{"compound": "Cs2GeCl5Br", "space_group": "I4mm", "system": "(100) surface, 7.3 Å film", "method": "DFT (LDA)", "electron affinity χ [eV]": 4.7}
{"compound": "YAg2Al(110)", "space_group": "Fm-3m", "system": "7.1 Å slab", "method": "r2SCAN+rVV10", "remark": "doubtful: it includes the strain energy of another functional's geometry", "surface formation energy [J/m^2]": 1.4}
{"compound": "LiPb11Cd4Te16", "space_group": "Cm", "method": "DFT (PBEsol)", "theoretical electronic gap between occupied and empty levels [eV]": 0.000}
{"compound": "CaLaCo4Ge4", "space_group": "P4/mmm", "method": "DFT (r2SCAN)", "unit cell dimension a [Å]": 3.977, "c-axis length [Å]": 10.43, "theoretical density [g/cm3]": 7.099, "average distance from each atom to its closest neighbor [Å]": 2.483, "minimum atomic pair distance r_min [Å]": 2.313}
{"compound": "ordered Al0.5Ga0.5O", "space_group": "Imm2", "method": "hybrid DFT (HSE06)", "theoretical electronic band gap [eV]": 3.9}
{"compound": "K2Au2ZrTe4", "space_group": "C222", "method": "RS-DDH", "theoretical electronic band gap [eV]": 1.7}
{"compound": "HfZrCS", "space_group": "P-3m1", "system": "neutral vacant hafnium site, 32-atom simulation cell", "method": "DFT (r2SCAN)", "average displacement of first-nearest-neighbor atoms away from the defect site [Å]": 0.112, "largest displacement of a host atom [Å]": 0.112}
{"compound": "CsY2Br7", "space_group": "Cmmm", "method": "DFT (PBEsol)", "shear modulus (VRH average) [GPa]": 13.53, "Hill-averaged Young's modulus [GPa]": 35.03, "VRH Poisson's ratio": 0.295, "polycrystalline longitudinal elastic wave velocity vl [km/s]": 3.359, "vt (polycrystal) [km/s]": 1.811, "θD from the mean sound velocity [K]": 184.0}